According to rev-vdW-DF2, monoclinic ordered MgHf₀.₅Zr₀.₅N₂ (P2/m) (biaxial ε∥ = -1%, (001) plane) has a reciprocal of the direction-averaged inverse hole effective mass of 0.500 m_e. At the r²SCAN level, trigonal CaPb₂Nb₃O₉ (P3̄m1) shows a crystallographic density Dx of 7.372 g/cm^3, a mean NN distance of 2.177 angstrom, a length of lattice vector a of 5.729 angstrom, a cell parameter along the c axis of 6.951 angstrom and a mean Pb-site bond distance (CN = 12) of 2.868 angstrom. According to r²SCAN, rhombohedral TiMo₂Ni (R3̄m) has a crystallographic density Dx of 8.397 g/cm^3, a mean NN distance of 2.663 angstrom, a length of lattice vector a of 2.718 angstrom, a cell parameter along the c axis of 27.68 angstrom and a mean Ti-site bond distance (CN = 12) of 2.828 angstrom. According to HSE, Pd5In (Cmmm) (+3.6% shear strain between [010] and [100]) has a calculated band gap of 0.00 eV. At the HSE03 level, cubic HfGaIr₂ (Fm3̄m) (fixed HfMnIr₂ cell) shows a calculated band gap of 0.00 eV. According to MGGAC, tetragonal NpRh₂Ge₂ (I4/mmm) has a near-Fermi-level density of states (DOS, window half-width ≈ 0.2 eV) of 1.081 states/eV per atom, a spin polarization around the Fermi energy of 60.02 % and a maximum local spin moment of 3.582 μB. According to GGA-PBEsol, Fe6Co2Pt3Ni (Amm2) has a mean atomic volume of 12.1 A^3/atom. According to PBEsol0, Nb2MoO8 (Cmm2) (on the lattice of V2MoO8) has a calculated band gap of 3.49 eV.